r2SCAN predicts that an In atom (with a share of the trapped electrons; neighbours O at 2.17, 2.23, 2.25 and 2.35 Å; nearest metal Ga at 2.70 Å; 1.94 Å from the defect) at an O vacancy (charge 0; the missing O was bonded to 1 In, 1 Ga and 1 Zn; nearest metals Ga at 1.5 Å, In at 1.9 Å, Zn at 3.0 Å, Zn at 3.4 Å and Zn at 3.7 Å) in low-density amorphous InGaZnO4 (5.24 g/cm³) (remark: such values missed their lab check, which had only other elements; a learned potential made the glass) has a ¹¹⁵In quadrupolar coupling constant C_Q of 282 MHz and a quadrupole asymmetry parameter η of 0.23.